Simulation summary

Crystal; Space group; Method; Calculated band gap [eV]
trigonal ordered W₀.₅Mo₀.₅Te₀.₅SeS₀.₅; P3m1; HSE06; 0.00